{"formula": "FePtAu2", "sg": "P4mm", "xc": "r²SCAN", "imaginary part of the interband dielectric function at 0.5 eV": 76, "imaginary part of the interband dielectric function at 0.75 eV": 38, "imaginary part of the interband dielectric function at 1 eV": 31, "imaginary part of the interband dielectric function at 1.25 eV": 23, "imaginary part of the interband dielectric function at 1.5 eV": 26, "imaginary part of the interband dielectric function at 2 eV": 21}
{"formula": "Fe2ScCl8", "sg": "Cm", "xc": "r2SCAN+U+rVV10", "hole effective mass mh* at 8° from [001] [m_e]": 11, "hole effective mass along the b axis [m_e]": 19}
{"formula": "Y2ScAlO6", "sg": "P21/c", "xc": "r²SCAN", "electric field gradient Vzz at Al [×10²¹ V/m²]": 0.50, "EFG asymmetry (Al)": 0.97, "absolute value of eQV_zz/h at the aluminum nucleus [MHz]": 1.78, "highest ν_NQR(Al) [MHz]": 0.472}
{"formula": "Mn2As3", "sg": "C2/m", "xc": "r²SCAN", "elastic stiffness C44 [GPa]": 38.8, "elastic stiffness C55 [GPa]": 33.7, "elastic stiffness C66 [GPa]": 47.0, "elastic stiffness C15 [GPa]": 10.5, "elastic stiffness C25 [GPa]": -8.5, "elastic stiffness C35 [GPa]": -7.6}
{"formula": "Sr2ZnTaO6", "sg": "C2/m", "xc": "r²SCAN", "calculated energy gap [eV]": 0.00}
{"formula": "Pr2SnI2", "sg": "P-3m1", "xc": "r2SCAN+rVV10 shifted to the HSE06 gap", "refractive index perpendicular to the c axis at 589 nm": 1.58, "nc(589 nm)": 3.08}
{"formula": "Zr6FeZn5", "sg": "Immm", "xc": "r²SCAN", "plasma frequency ωp [eV]": 2.27, "√⟨v_F²⟩ [×10⁵ m/s]": 2.38, "figure of merit ρ0λ [×10⁻¹⁶ Ω m²]": 24.7, "plasma frequency along the direction where it is lowest [eV]": 2.13, "ħω_p (max) [eV]": 2.44, "ρλ product along the best axis [×10⁻¹⁶ Ω m²]": 21.4}
{"formula": "Ti4NbMn5", "sg": "P4/mmm", "xc": "r²SCAN", "plasma frequency ωp [eV]": 4.07, "√⟨v_F²⟩ [×10⁵ m/s]": 3.44, "figure of merit ρ0λ [×10⁻¹⁶ Ω m²]": 11.1, "plasma frequency along the direction where it is lowest [eV]": 2.69, "ħω_p (max) [eV]": 4.61, "ρλ product along the best axis [×10⁻¹⁶ Ω m²]": 8.45}
{"formula": "Hg9(AsO4)4", "sg": "R3c", "xc": "r2SCAN shifted to the HSE06 gap", "n∞": 2.24, "high-frequency dielectric constant": 5.03, "index of refraction at 589 nm": 2.38, "Δn (long-wavelength limit)": 0.148, "birefringence Δn at 589 nm": 0.210, "Vd": 11}
{"formula": "LaIr2AlB", "sg": "Cmcm", "xc": "r²SCAN", "electric field gradient Vzz at La [×10²¹ V/m²]": -5.99, "EFG asymmetry (La)": 0.36, "absolute value of eQV_zz/h at the lanthanum nucleus [MHz]": 29.9, "highest ν_NQR(La) [MHz]": 6.31, "electric field gradient Vzz at Al [×10²¹ V/m²]": 2.24, "EFG asymmetry (Al)": 0.19}
{"formula": "ScIrGe", "sg": "P4/nmm", "xc": "r²SCAN", "electronic density of states N(EF) with SO coupling [per eV per atom]": 0.30}
{"formula": "La2EuH8", "sg": "Immm", "xc": "r²SCAN", "calculated total gap width in the non-metallic spin channel [eV]": 1.76}
{"formula": "AlNb4Te4Se4", "sg": "F-43m", "xc": "r2SCAN+rVV10", "electron band mass [m_e]": 2.50}
{"formula": "RbNp(SO4)2", "sg": "P21/c", "xc": "r²SCAN", "electron DOS effective mass [m_e]": 16, "conduction-band effective DOS at 300 K [per cm³]": 1.6e+21, "separation between the lowest conduction band and the next one of the same spin [eV]": 0.00, "separation between Ec↑ and Ec↓ [eV]": 0.82, "hole density-of-states effective mass [m_e]": 27, "300 K effective density of valence-band states NV [per cm³]": 3.5e+21}
{"formula": "Ti2AsSe2", "sg": "R-3m", "xc": "r2SCAN+rVV10", "absolute value of eQV_zz/h at the arsenic nucleus [MHz]": 23.0, "highest ν_NQR(As) [MHz]": 11.5, "electric field gradient Vzz at Se [×10²¹ V/m²]": -2.31, "EFG asymmetry (Se)": 0.00}
{"formula": "Cr2MnCo", "sg": "F-43m", "xc": "r²SCAN", "Re(ε) at 633 nm": 13, "ε″(633 nm)": 31}